Calculations on the Sc-Fe-Ir compound Sc2Fe3Ir (P63/mmc) with r2SCAN yield an average Bader charge of Sc of 1.50 e, an average Bader charge of Fe of -0.34 e and an average Bader charge of Ir of -1.98 e. With r2SCAN, we obtain for LuScCoSi2 (lutetium scandium cobalt silicide) (C2/m) an electron occupation of the 3d subshell per cobalt atom of 8.0, an EF-referenced center of mass of the occupied Co 3d partial DOS of -1.99 eV, an electron occupation of the 3p subshell per silicon atom of 3.1 and an EF-referenced center of mass of the occupied Si 3p partial DOS of -3.21 eV. With r2SCAN, we obtain for MgGe2 (R-3m) an electron occupation of the 4s subshell per germanium atom of 1.5, an EF-referenced center of mass of the occupied Ge 4s partial DOS of -8.92 eV, an electron occupation of the 4p subshell per germanium atom of 3.1 and an EF-referenced center of mass of the occupied Ge 4p partial DOS of -3.73 eV. With r2SCAN shifted to the HSE06 gap, we obtain for MgHfN2 (R-3m) an index of refraction at 589 nm for light polarized perpendicular to the c-axis of 2.81 and a real part of the refractive index for E ∥ c at 589 nm of 2.58. With r2SCAN, we obtain for the V-Ni-Ga compound VNiGa2 (P4/mmm) a Fermi-level density of states of 0.33 per eV per atom. Calculations on CoTi2S4 (cobalt titanium sulfide) (Fd-3m) with r2SCAN yield an ε1 at 633 nm of 5.2 and an Im(ε) at 633 nm of 6.6. Calculations on the Y-Mg-Cu compound YMg2Cu2 (I4/mmm) with r2SCAN yield a L* of 84, a CIELAB red-green coordinate a* of 0.00, a CIE 1976 b* coordinate of 7 and a CIE 1976 a,b chroma of 7. Calculations on Sr2Au5Ge (strontium gold germanide) (I4mm) with r2SCAN yield a shortest Au–Ge bond length of 2.45 Å and a shortest Sr–Au bond length of 3.30 Å. Calculations on La2FeGa2Ge4 (lanthanum iron gallium germanide) (I4/mmm) with r2SCAN yield a Fermi-level density of states of 0.45 per eV per atom. With r2SCAN, we obtain for Tl2HfTe3O12 (R-3m) an electron occupation of the 6s subshell per thallium atom of 1.9, a barycentre of the filled part of the Tl 6s band referenced to the valence band edge Ev of -2.45 eV, an electron occupation of the 6p subshell per thallium atom of 0.4, a barycentre of the filled part of the Tl 6p band referenced to the valence band edge Ev of -2.44 eV, an electron occupation of the 5d subshell per hafnium atom of 1.7 and a barycentre of the filled part of the Hf 5d band referenced to the valence band edge Ev of -3.16 eV. Calculations on K2Gd4Cu4S9 (C2/m) with r2SCAN yield a mean atomic volume of 21.6 Å³ per atom. With r2SCAN+rVV10, we obtain for Y8AsTe3S3 (R-3m) a Drude plasma frequency of 2.39 eV, a √⟨v_F²⟩ of 4.23 ×10⁵ m/s, an interconnect figure of merit ρλ of 39.2 ×10⁻¹⁶ Ω m², a minimum plasma frequency of 1.40 eV, a max. plasma freq. of 2.76 eV and a resistivity–mean free path product along the best axis of 29.6 ×10⁻¹⁶ Ω m².